{"formula": "GaKSe₂", "sg": "C2/c, #15", "xc": "r2SCAN + spin-orbit coupling", "r2SCAN gap with the coupling [eV]": 2.45}